When polar orthorhombic (Pca21) Hf0.75Zr0.25O2 with Ba on 3.12% of the cation sites and compensating vacancies on 1.56% of the O sites (stress-free, one quasi-random Hf23Zr8BaO63 cell, single domain, axis 1 the long one and 3 along the polarization as counted from fluorite) is calculated with DFT-PBEsol (remark: not checked against measurements), the piezoelectric modulus e33 is -1.41 C m⁻², the piezoelectric modulus e31 is -1.53 C m⁻², the piezoelectric modulus e32 is -1.65 C m⁻², the piezoelectric modulus e15 is -0.25 C m⁻² and the piezoelectric modulus e24 is 0.61 C m⁻². When wurtzite-type GaN with strontium substituted on 25% and germanium on 25% of the cation sites (zero external stress, random alloy modelled by one Ga24Sr12Ge12N48 SQS, no domain walls) is calculated with r²SCAN+rVV10 (remark: not checked against measurements; the gap is narrow, which makes responses unsure), the piezoelectric modulus e33 is 0.86 C m⁻², the piezoelectric modulus e31 is -0.21 C m⁻², the piezoelectric modulus e15 is -0.16 C m⁻² and the effective piezoelectric stress coefficient e31,f of a clamped film is -0.53 C m⁻². When wurtzite AlN with Ca on 16.7% of the cation sites and Hf on 16.7% of the cation sites ((0001) film at -3% biaxial strain, one quasi-random Al32Ca8Hf8N48 cell, single domain) is calculated with DFT (LDA) (remark: not checked against measurements), the piezoelectric modulus e33 is 1.19 C m⁻², the piezoelectric modulus e31 is -0.87 C m⁻², the piezoelectric modulus e15 is -0.61 C m⁻² and the effective piezoelectric stress coefficient e31,f of a clamped film is -1.42 C m⁻². We ran DFT (LDA) on wurtzite-type AlN with magnesium substituted on 16.7% and tantalum on 8.33% of the cation sites ((0001) film, biaxial strain ε = +3%, one Al36Mg8Ta4N48 quasirandom cell, no domain walls) (remark: not checked against measurements) and found that its piezoelectric modulus e33 is 3.06 C m⁻², its piezoelectric modulus e31 is -0.52 C m⁻², its piezoelectric modulus e15 is -0.13 C m⁻² and its effective piezoelectric stress coefficient e31,f of a clamped film is -2.62 C m⁻². When polar orthorhombic (Pca21) ZrO2 with Ba on 3.12% of the cation sites and compensating vacancies on 1.56% of the O sites ((111) film at 0% biaxial strain, one quasi-random Zr31BaO63 cell, single domain, axis 1 the long one and 3 along the polarization as counted from fluorite) is calculated with DFT-PBEsol (remark: not checked against measurements), the piezoelectric modulus e33 is -1.56 C m⁻², the piezoelectric modulus e31 is -1.52 C m⁻², the piezoelectric modulus e32 is -1.95 C m⁻², the piezoelectric modulus e15 is -0.26 C m⁻² and the piezoelectric modulus e24 is 0.68 C m⁻². When polar orthorhombic (Pca21) Hf0.5Zr0.5O2 with S on 3.12% of the anion sites (cell and ions relaxed to zero stress, single Hf16Zr16O62S2 SQS cell, single-domain state, 1 along the long axis, 3 along P measured from the fluorite phase) is calculated with r²SCAN+rVV10 (remark: not checked against measurements), the piezoelectric modulus e33 is -1.57 C m⁻², the piezoelectric modulus e31 is -1.40 C m⁻², the piezoelectric modulus e32 is -1.69 C m⁻², the piezoelectric modulus e15 is -0.21 C m⁻² and the piezoelectric modulus e24 is 0.69 C m⁻². We ran DFT-r2SCAN on polar orthorhombic (Pca21) ZrO2 with Zn on 9.38% of the cation sites and compensating vacancies on 4.69% of the O sites (stress-free, one quasi-random Zr29Zn3O61 cell, single domain, axis 1 the long one and 3 along the polarization as counted from fluorite) (remark: not checked against measurements) and found that its piezoelectric modulus e33 is -0.84 C m⁻², its piezoelectric modulus e31 is -1.00 C m⁻², its piezoelectric modulus e32 is -1.31 C m⁻², its piezoelectric modulus e15 is -0.19 C m⁻² and its piezoelectric modulus e24 is 0.59 C m⁻². When lanthanum-doped wurtzite Al0.75Sc0.25N (16.7% of cation sites) ((0001) film, biaxial strain ε = +1%, one Al28Sc12La8N48 quasirandom cell, no domain walls) is calculated with DFT-r2SCAN (remark: not checked against measurements), the piezoelectric modulus e33 is 2.18 C m⁻², the piezoelectric modulus e31 is -0.58 C m⁻², the piezoelectric modulus e15 is -0.45 C m⁻² and the effective piezoelectric stress coefficient e31,f of a clamped film is -1.78 C m⁻². We ran DFT-r2SCAN on polar orthorhombic (Pca21) ZrO2 with Ge on 6.25% of the cation sites ((001) thin film under 0% epitaxial strain, equal biaxial, one Zr30Ge2O64 SQS supercell, single-domain, Cartesian 1 along the longest lattice vector of the polar cell, 3 along +P with fluorite as the zero of polarization) (remark: not checked against measurements) and found that its piezoelectric modulus e33 is -1.74 C m⁻², its piezoelectric modulus e31 is -2.49 C m⁻², its piezoelectric modulus e32 is -2.08 C m⁻², its piezoelectric modulus e15 is -0.44 C m⁻² and its piezoelectric modulus e24 is 0.96 C m⁻². We ran r²SCAN+rVV10 on lutetium-doped wurtzite AlN (8.33% of cation sites) ((0001) film, biaxial strain ε = 0%, one Al44Lu4N48 quasirandom cell, no domain walls) (remark: not checked against measurements) and found that its piezoelectric modulus e33 is 1.71 C m⁻², its piezoelectric modulus e31 is -0.65 C m⁻², its piezoelectric modulus e15 is -0.31 C m⁻² and its effective piezoelectric stress coefficient e31,f of a clamped film is -1.26 C m⁻². We ran DFT-r2SCAN on wurtzite-type AlN with zinc substituted on 16.7% and germanium on 16.7% of the cation sites (zero external stress, random alloy modelled by one Al32Zn8Ge8N48 SQS, no domain walls) (remark: not checked against measurements) and found that its piezoelectric modulus e33 is 1.06 C m⁻², its piezoelectric modulus e31 is -0.49 C m⁻², its piezoelectric modulus e15 is -0.30 C m⁻² and its effective piezoelectric stress coefficient e31,f of a clamped film is -0.76 C m⁻². When La/F co-substituted polar orthorhombic ZrO2, La at 3.12% of the cation sublattice and F at 1.56% of the anion sublattice (cell and ions relaxed to zero stress, single Zr31LaO63F SQS cell, single-domain state, 1 along the long axis, 3 along P measured from the fluorite phase) is calculated with DFT-HSE06 (remark: not checked against measurements), the piezoelectric modulus e33 is -1.45 C m⁻², the piezoelectric modulus e31 is -2.11 C m⁻², the piezoelectric modulus e32 is -1.76 C m⁻², the piezoelectric modulus e15 is -0.35 C m⁻² and the piezoelectric modulus e24 is 0.65 C m⁻².